{"compound": "Ba7Cl2F12", "space_group": "P-6, No. 174", "method": "DFT (r2SCAN)", "highest linear electro-optical (Pockels) coefficient [pm/V]": 0.24, "(n³r)_max [pm/V]": 1.01, "largest n³r divided by the dielectric constant along the field [pm/V]": 0.11}